First-principles data

Q: What does r2SCAN+rVV10 give for Ge3Te2Se [P3m1]?
A: The net spin moment is 0.00 Bohr magnetons per atom.

Q: What does r2SCAN+U give for CuRbO [Cmcm]?
A: The density is 3.90 g/cm^3.

Q: What does r2SCAN give for the (310) surface of Ca3BSb [Pm-3m]?
A: The surface formation energy is 0.66 J/m².

Task: estimate the HSE06 result for ZnSi5As2 [P-4m2].
Answer: E_form -0.10 eV per atom

Task: estimate the a learned potential, on a structure that the potential relaxed and DFT didn't result for BeTbB4 [Cmmm].
Answer: volume of the MLFF-optimized structure without DFT optimization 9.41 Å³/atom, E_f (MLIP energy and geometry, not DFT-relaxed) -0.458 eV per atom and ML-potential decomposition energy (negative if stable, structure relaxed by the potential and not by DFT) 59 meV/atom

Q: What does r2SCAN give for Na2PbNiO4 [C2/c]?
A: The modulus of rigidity (G) is 57 GPa and the E-modulus is 143 GPa.

Q: What does r2SCAN+D4 give for beta-GaSe [P63/mmc]?
A: The E_form is -0.68 eV per atom.
In experiments on GaSe (phase not stated), the formation enthalpy is -161.2 kJ/mol.

Q: What does HSE06 give for ordered Mg0.75Cd0.25Po [Pmn2_1]?
A: The calculated band-gap energy is 1.47 eV.

Task: estimate the r2SCAN+rVV10 result for NiAs-type BiPt.
Answer: density 14.79 g/cm^3, ΔE vs. competing phases -55 meV/atom, crystal binding energy relative to isolated atoms 4.60 eV per atom and electronic DOS g(E_F) 0.44 per eV per atom

Q: What does HSE06 give for pyrochlore Ta2Sn2O7?
A: The calculated E_g^dir is 2.46 eV and the calculated electronic band gap E_g with SOC included is 2.26 eV.

Task: estimate the r2SCAN result for Ga2GeO5 [P2/m].
Answer: E_form -1.98 eV per atom

Task: estimate the r2SCAN result for the (111) surface of Rh3Ga7 [Im-3m].
Answer: work function Φ 4.37 eV

Q: What does HSE06 give for HfRaO3 [Pm-3m] (temperature: 300)?
A: The phonon thermal conductivity in the direction of highest conductivity at room temperature from HSE06 Boltzmann transport calculations is 12.42 W/(m K), the average lattice thermal conductivity without isotope scattering at room temperature from the Boltzmann transport equation using HSE06 is 12.47 W/(m K), the four-phonon scattering fraction for heat-carrying phonons at room temperature (BTE, HSE06) is 7.6 %, the HSE06 BTE mean free path Λ_50 at 50% thermal conductivity accumulation at room temperature is 22.9 nm, the lattice thermal conductivity along the a axis at room temperature from the Boltzmann transport equation with HSE06 is 12.42 W/(m K) and the κ_ph,b (300 K, HSE06 BTE) is 12.42 W/(m K).

Task: estimate the r2SCAN+U result for NiMg7O8 [P4/nmm].
Answer: average volume per atom 9.3 Å³/atom

Q: What does r2SCAN give for kesterite ZnCu2SiSe4?
A: The density is 5.27 g/cm^3, the ΔE vs. competing phases is 0 meV/atom and the crystal binding energy relative to isolated atoms is 3.50 eV per atom.
In experiments on ZnCu2SiSe4 (orthorhombic, Pmn21), the density is 5.22 g/cm³ (experimental density).

Task: estimate the r2SCAN+rVV10 result for the (100) surface of As2S3 [C2].
Answer: surface formation energy 0.15 J/m²